Calculated properties

| compound | symmetry | case | theory | remark | total magnetic moment per atom [μB/atom] |
|---|---|---|---|---|---|
| LaCrO3 | Pm-3m | on the lattice of LaVO3 | optB86b-vdW | - | 0.6 |
| strontium manganite | C222_1 | -1.5% isotropic strain within the (001) plane | DFT (PBE) | not the ground state | 0.6 |
| RuZrSr2O6 | I4/m | +2.4% strain applied along the [100] axis | AM05 | - | 0.2 |
| Cr2I2ClBr3 | - | sheet, in-plane εxx = εyy = +1% | DFT (PBE) | - | 0.8 |